First-principles data

According to r2SCAN+rVV10, C4H10Cl2N10Zn (C2/c) has an electron mass parallel to the c-axis of 9.5 m_0 and an effective mass of electrons along the crystallographic b axis of 21 m_0.
At the r2SCAN meta-GGA level, CsInP2O7 (P21/c) shows an effective mass of electrons along the crystallographic b axis of 0.45 m_0, an electron effective mass at 9° from the a axis of 0.54 m_0 and an electron m* at 9° relative to the a–b plane normal of 0.55 m_0.
At the r2SCAN+rVV10 level, Cs3Y3NpSe8 (R-3m) shows an in-plane (ab) electron effective mass of 2.5 m_0.
At the r2SCAN+rVV10 level, C16H12N4S2 (P-1) shows a mn* at 12° to the bc-plane normal of 1.1 m_0, an electron effective mass at 9° from the b axis of 4.0 m_0 and an electron m* at 7° relative to the a–b plane normal of 6.5 m_0.